Simulation summary

We ran HISS on Mg3VRh4 (space group R-3m) and found that its DOS near EF (about ±0.2 eV) is 0.399 states/eV per atom.

We ran HSE06 on Ge incorporated on the Cu sublattice (Ge_Cu) (site 2 of 2) in Cu3SbS4 (space group Pmn21) (1/12 substitution) (remark: doubtful: it includes the strain energy of another functional's geometry) and found that its energy of substitution is 1.53 eV.

We ran r2SCAN on MgAu4CuAl2 (space group R-3m) and found that its lattice constant a is 4.474 Å and its c is 21.96 Å.

We ran LDA on Al substituting for Ni in NbNi2Si2 (space group I4/mmm) (1 in 10) (remark: doubtful: it includes the strain energy of another functional's geometry) and found that its energy of substitution is 1.08 eV.

We ran PBEsol on the neutral W self-interstitial (W_i) in CaWO4 (space group C2/c) (relative to the pure elements, supercell of 24 atoms) and found that its ΔEf is 3.62 eV.

We ran r²SCAN+D3(BJ) on I incorporated on the Se sublattice (I_Se) in Mo2S2SeTe (space group P-6m2) (1/6 substitution) and found that its theoretical highest occupied to lowest unoccupied eigenvalue gap is 0.000 eV.

When La5SnTe4 (space group I4/m) is calculated with mBEEF (remark: doubtful: it includes the strain energy of another functional's geometry), the ΔHf is -1.60 eV per atom.

When SnS2 (space group Fd-3m) is calculated with HSE06, the lattice constant a is 10.42 Å.

When Pd3Au3Ag3InSn5 (space group R3) is calculated with HISS, the DOS near EF (about ±0.4 eV) is 0.214 states/eV per atom.

We ran PBEsol on BaMgY2O5 (space group Immm) and found that its conduction-band effective mass is 0.70 m_0.

When CoNi3Ag2Al6 (space group I4mm) is calculated with PBEsol+SOC, the theoretical energy gap is 0.00 eV.

When Cr incorporated on the Nb sublattice (Cr_Nb) in HfNb2Mo (space group P4/mmm) (1/16 substitution) is calculated with r²SCAN+rVV10, the DOS near EF (about ±0.4 eV) is 1.104 states/eV per atom.

We ran r2SCAN on CoIn2 (100) (space group Fddd) (7.7-Å-thick slab) (remark: doubtful: the cells may differ in a second way, such as a distortion that only some of them made, so their differences needn't come from the stated change) and found that its workfunction is 3.98 eV.

We ran r2SCAN on NbRhNi2 (space group Pmmn) and found that its ΔHf is -0.38 eV per atom.

When Zn substituting for B in RaB2PbO6 (space group R-3) (1 in 8) is calculated with r2SCAN, the cell spin magnetic moment is 1 Bohr magnetons and the largest local spin magnetic moment μ_spin is 0.204 Bohr magnetons.

We ran HSE06 on Cl incorporated on the P sublattice (Cl_P) in Y8GeP3Se4 (space group R-3m) (1/6 substitution) (remark: doubtful: it includes the strain energy of another functional's geometry) and found that its energy of substitution is 1.21 eV.